First-principles data

With LAK on r2SCAN geometries, we obtain for a Zn atom (bonded to 4 O; 3.42 Å from the defect) at interstitial H (charge -1; as a hydroxyl; nearest metals Zn at 2.4 Å, In at 2.5 Å, In at 2.5 Å, Ga at 2.7 Å and Ga at 2.7 Å) in amorphous In-Ga-Zn oxide (In:Ga:Zn = 2:3:1) (remark: such values missed their lab check; a learned potential made the glass; metals trap two of the electrons, and in HSE06 such forms are almost never as stable as charge +1; the sign means little, as η is near 1) a ⁶⁷Zn quadrupole coupling constant (C_Q) of -9.1 MHz. With HSE06 on r2SCAN geometries, we obtain for a Zn atom (bonded to 4 O; 3.41 Å from the defect) at an O vacancy holding two H (charge 0; as two H on metals; the missing O was bonded to 1 In and 3 Zn; nearest metals Zn at 1.8 Å, In at 1.9 Å, Zn at 2.0 Å, Zn at 3.2 Å and Zn at 3.2 Å) in low-density a-InGaZnO4 (ρ = 4.75 g/cm³) (remark: such values missed their lab check; a learned potential made the glass; includes a lasting rearrangement of the glass) a ⁶⁷Zn quadrupole coupling constant (C_Q) of 27.5 MHz. With DFT (r2SCAN), we obtain for a Zn atom (bonded to 4 O at 1.88 to 2.12 Å) in amorphous oxide of Ga and Zn in the atomic ratio 1:1 (defect-free, quenched sample 6) (remark: such values missed their lab check; a learned potential made the glass) a ⁶⁷Zn quadrupole coupling constant (C_Q) of 26.2 MHz and a η_Q of 0.83. Calculations on a Zn atom (bonded to 4 O; 3.68 Å from the defect) at an O vacancy (charge +2; the missing O was bonded to 1 Ga and 3 Zn; nearest metals Ga at 2.1 Å, Zn at 2.3 Å, Zn at 2.4 Å, Zn at 2.5 Å and Zn at 3.2 Å) in amorphous oxide of Ga and Zn in the atomic ratio 1:2 with LAK on r2SCAN geometries (remark: such values missed their lab check; a learned potential made the glass) yield a ⁶⁷Zn quadrupole coupling constant (C_Q) of 20.5 MHz.